Calculated properties

AgGdS2 (I41md, #109)
functional: HSEsol
total magnetic moment per atom: 1.75 μ_B/atom

C5H5NO3S (P21/c, #14), under an applied pressure of 3 GPa
functional: PBEsol+D3
calculated minimum direct energy gap: 2.647 eV

ordered Sr2InZn3Sn1.5Ge2.5 (Fmm2, #42), (001) biaxial strain, ε = +1.5%
functional: PET-OMat-S (machine-learned potential)
elastic strain energy: 2.187 meV atom⁻¹
average in-plane stress (tensile positive): 0.991 GPa

Pb2ZnBeAs4 (I-42m, #121), lattice parameters set to BeZnSn2As4 values
functional: HSE
D(E) averaged from about 0.2 eV below to about 0.2 eV above EF: 0.020 states/eV per atom

ZnCa2O3 (Immm, #71)
functional: r²SCAN
average electron effective mass: 0.38 m₀

Rb2MoF6 (P-3m1), on the lattice of Cs2MoF6
functional: GGA-PBEsol
total magnetic moment per atom: 0.22 μ_B/atom

ZrTe5 (Cmcm, #63), +2.25% shear deformation between [001] and [010]
functional: r2SCAN+D3(BJ)
elastic strain energy: 0.110 meV atom⁻¹
shear stress τ: 0.047 GPa

CaO2 (C2/c, #15)
functional: r²SCAN
heat of formation: -2.20 eV per atom
lab value: CaO2 (CaC2 type, I4/mmm): formation enthalpy = -157.5 kcal/mol, or -2.277 eV/atom (298 K)

Ru3Ir (Pm-3m, #221)
functional: WC
D(E) averaged from about 0.2 eV below to about 0.2 eV above EF: 0.936 states/eV per atom
Fermi-surface average of vF: 6.268 10⁵ m/s

NiFe7 (Pmmm, #47), (001) biaxial strain, ε = -1.5%
functional: MACE-MPA-0 (machine-learned potential)
V/N: 11.6 Å³/atom

Co3Si (P63/mmc), +2% uniaxial strain along [0001]
functional: r²SCAN
V/N: 10.2 Å³/atom

BiBaSe2F (P4/nmm, #129), +1.5% strain along [110], no Poisson relaxation
functional: GGA-PBEsol
remark: doubtful: two programs disagree under PBEsol
reciprocal of the direction-averaged inverse hole effective mass: 0.338 m₀

Cd6HgS7 (R3m, #160)
functional: GGA-PBEsol
reciprocal of the direction-averaged inverse hole effective mass: 0.282 m₀

RuNb (P4/nmm, #129)
functional: r²SCAN
D(E) averaged from about 0.2 eV below to about 0.2 eV above EF: 0.909 states/eV per atom
GH: 83.06 GPa
Young's modulus E in the Hill approximation: 221.7 GPa
C11: 342.8 GPa
C12: 183.0 GPa
C13: 160.9 GPa

LuNi2 (Fd-3m), on the lattice of ScNi2
functional: optPBE-vdW
total magnetic moment per atom: 0.00 μ_B/atom

HfCuO3 (R-3, #148)
functional: GGA-PBEsol
heat of formation: -2.23 eV per atom

Ga3In3PAs5 (R3, #146), +1% strain along [0001], no Poisson relaxation
functional: r²SCAN
elastic strain energy: 0.862 meV atom⁻¹
uniaxial stress (+ tensile, − compressive): 1.261 GPa

Cr3Co (Pm-3n), -1.6% uniaxial strain along [001]
functional: GGA-PBEsol
total magnetic moment per atom: 0.32 μ_B/atom

Al3CuPtRu (Cmmm, #65)
functional: GGA-PBEsol
heat of formation: -0.66 eV per atom

InRuTaSc (P4mm, #99)
functional: r²SCAN
D(E) averaged from about 0.2 eV below to about 0.2 eV above EF: 0.756 states/eV per atom
Fermi-surface average of vF: 2.356 10⁵ m/s

Pb3BeTe3S (R3m, #160)
functional: LDA
remark: doubtful: it includes the strain energy of another functional's geometry
heat of formation: -0.23 eV per atom

ScOI (C2/m, #12)
functional: SCAN+rVV10
calculated band-gap energy: 2.33 eV

ordered Hg0.8Zn0.2Se0.2Te0.8 (I-4m2, #119), (001) biaxial strain, ε = -1%
functional: GGA-PBEsol
elastic strain energy: 0.912 meV atom⁻¹
average in-plane stress (tensile positive): -0.442 GPa

ordered WS0.5SeTe0.5 (P3m1, #156), (0001) biaxial strain, ε = +0.8%
functional: SevenNet-0+D3(BJ) (machine-learned potential)
V/N: 20.7 Å³/atom